Relaxed structures from a DFT study of the gas-phase abstraction Co(Me-amd)2 + OH → Co(CH3NC(CH3)NCH2)(Me-amd) + H2O; Me-amd: N,N'-dimethylacetamidinate

They can include metastable forms and fragments. Learned potentials proposed many of the starting structures.

The reactants' complex (8 C, 1 Co, 19 H, 4 N and 1 O atoms, triplet), relaxed in ωB97X-D3(BJ):
33
pbc="F F F"
Co 0.934 -0.669 -0.287
C -0.347 -3.066 -1.825
H 0.316 -3.718 -1.239
H -1.367 -3.152 -1.408
H -0.362 -3.442 -2.864
N 0.182 -1.723 -1.762
C -0.49 -0.646 -2.138
C -1.804 -0.641 -2.863
H -1.893 0.245 -3.506
H -2.623 -0.609 -2.126
H -1.924 -1.547 -3.472
N 0.12 0.442 -1.658
C -0.534 1.728 -1.586
H 0.102 2.405 -0.999
H -0.665 2.171 -2.59
H -1.521 1.681 -1.092
C 2.879 1.271 1.251
H 2.819 2.316 1.605
H 3.392 0.681 2.036
H 3.527 1.264 0.362
N 1.586 0.74 0.9
C 0.506 0.814 1.679
C 0.444 1.709 2.892
H 1.168 1.367 3.648
H -0.555 1.712 3.344
H 0.714 2.741 2.621
N -0.45 0.02 1.256
C -1.753 -0.065 1.868
H -2.307 0.894 1.84
H -1.715 -0.4 2.922
H -2.357 -0.804 1.32
O 1.824 -1.994 0.503
H 2.155 -1.725 1.367

The reactants' complex (8 C, 1 Co, 19 H, 4 N and 1 O atoms, triplet), relaxed in ωB97X-V:
33
pbc="F F F"
Co 0.94 -0.662 -0.29
C -0.458 -3.041 -1.699
H 0.198 -3.715 -1.129
H -1.457 -3.05 -1.221
H -0.556 -3.447 -2.722
N 0.155 -1.732 -1.714
C -0.47 -0.632 -2.103
C -1.814 -0.581 -2.772
H -1.87 0.265 -3.473
H -2.596 -0.435 -2.005
H -2.028 -1.515 -3.31
N 0.212 0.442 -1.693
C -0.376 1.762 -1.671
H 0.331 2.45 -1.184
H -0.563 2.138 -2.694
H -1.326 1.8 -1.105
C 2.844 1.372 1.234
H 2.71 2.407 1.602
H 3.411 0.815 2.007
H 3.48 1.424 0.337
N 1.592 0.746 0.896
C 0.497 0.779 1.647
C 0.372 1.64 2.879
H 1.086 1.304 3.649
H -0.64 1.602 3.303
H 0.615 2.689 2.641
N -0.426 -0.036 1.179
C -1.719 -0.229 1.789
H -2.326 0.698 1.822
H -1.656 -0.628 2.82
H -2.286 -0.966 1.197
O 1.862 -1.977 0.477
H 2.262 -1.686 1.306
